Computed values

Formula & System & Method & Remark & Result \\
\hline
bare (111)-oriented copper surface & ordered monolayer of the phosphonic acid C8H19O3P (R-PO(OH)2 → RPO3* + H2, R = octyl), 5.21 molecules per nm², 2 per cell & BEEF-vdW on rev-vdW-DF2 geometries & this kind of calculation missed its lab check; such changes were mostly too negative; includes a rearrangement of the surface & ΔΦ -0.33 eV \\
bare Mo(110) & ordered monolayer of the phosphonic acid C6H7O3P (R-PO(OH)2 → RPO3* + H2, R = phenyl), 4.77 molecules per nm², 2 per cell & BEEF-vdW on rev-vdW-DF2 geometries & this kind of calculation missed its lab check; such changes were mostly too negative & ΔΦ -1.96 eV \\
clean (001) surface of monoclinic HfO2 & ordered monolayer of the thiol C6H6S (R-SH → RS* + H*, R = phenyl, H* on a surface anion), 2.53 molecules per nm², 2 per cell & r²SCAN+rVV10 on rev-vdW-DF2 geometries & this kind of calculation missed its lab check; such changes were mostly too negative; includes a rearrangement of the surface & coating-induced vacuum level shift without band bending -0.68 eV \\
bare (110)-oriented tungsten surface & ordered monolayer of the thiol C11H24OS (R-SH → RS* + ½ H2, R = 11-hydroxyundecyl), 4.72 molecules per nm², 1 per cell & rev-vdW-DF2 & this kind of calculation missed its lab check; such changes were mostly too negative & ΔΦ -2.98 eV \\
bare (111)-oriented Cu2O surface & ordered monolayer of the thiol C11H24S (R-SH → RS* + H*, R = undecyl, H* on a surface anion), 3.23 molecules per nm², 1 per cell & rev-vdW-DF2 & this kind of calculation missed its lab check; such changes were mostly too negative; a non-stoichiometric surface may be more stable; includes a rearrangement of the surface & coating-induced vacuum level shift without band bending -1.39 eV \\
clean (0001) facet of α-phase Al2O3 & ordered monolayer of the phosphonic acid C2H7O3P (R-PO(OH)2 → RPO3H* + H*, R = ethyl, H* on a surface anion), 2.56 molecules per nm², 1 per cell & BEEF-vdW on rev-vdW-DF2 geometries & this kind of calculation missed its lab check; such changes were mostly too negative; protons moved, so the layer isn't quite the equation's product; includes a rearrangement of the surface & coating-induced vacuum level shift without band bending -0.37 eV \\
bare rutile TiO2(110) & ordered monolayer of the thiol C18H38S (R-SH → RS* + H*, R = octadecyl, H* on a surface anion), 2.61 molecules per nm², 1 per cell & r²SCAN+rVV10 on rev-vdW-DF2 geometries & this kind of calculation missed its lab check; sensitive to the slab's thickness; such changes were mostly too negative & coating-induced vacuum level shift without band bending -0.68 eV \\
bare (0001)-oriented cobalt surface & ordered monolayer of the phosphonic acid C11H25O3P (R-PO(OH)2 → RPO3H* + ½ H2, R = undecyl), 4.76 molecules per nm², 1 per cell & optB88-vdW on rev-vdW-DF2 geometries & this kind of calculation missed its lab check; such changes were mostly too negative; noisy by about 0.05 eV & ΔΦ -1.69 eV \\